We ran TPSS on a neutral silver antisite on the tungsten site (site 2 of 2) in AgW₃ (space group P2/m) (24-atom simulation cell) and found that its density of states within about 0.4 eV of the Fermi level is 0.631 states/eV per atom.
We ran PBEsol on Si₄Sn₃Ge (space group P4̄3m) and found that its density of states within about 0.4 eV of the Fermi level is 0.047 states/eV per atom, its shear modulus (Hill average) is 40.73 GPa, its Young's modulus (Hill average) is 101.1 GPa, its highest zone-centre vibration of the computed cell is 356.4 cm⁻¹, its energy of mixing from SiSn and SiGe in the F-43m structure is 23.20 meV/atom and its Poisson's ratio (Hill average) is 0.241.
We ran PBE on NbTaN₂ (space group P6̄m2) and found that its density of states within about 0.4 eV of the Fermi level is 0.091 states/eV per atom.
When arsenic substituting for silicon (site 2 of 4) in Pt₃RuZr₄Si₄ (space group Pm) (1 out of 8) is calculated with PBE, the density of states within about 0.4 eV of the Fermi level is 0.471 states/eV per atom.
When antimony substituting for tellurium in 1T-titanium ditelluride (1 out of 18) is calculated with LDA, the density of states within about 0.4 eV of the Fermi level is 0.502 states/eV per atom.
We ran optB88-vdW on bromine substituting for selenium (site 1 of 3) in Pt₂SSe₃ (space group P3m1) (1 out of 12) and found that its density of states within about 0.4 eV of the Fermi level is 0.288 states/eV per atom.
We ran r²SCAN on Pb₂Pd (space group I4/mcm) and found that its density of states within about 0.4 eV of the Fermi level is 0.453 states/eV per atom.
When platinum substituting for cobalt in CsCl-type cobalt monosilicide (space group Pm3̄m) (25% Pt doping) is calculated with PBE (remark: doubtful), the density of states within about 0.4 eV of the Fermi level is 0.734 states/eV per atom and the spin polarisation near the Fermi level is -32.71 %.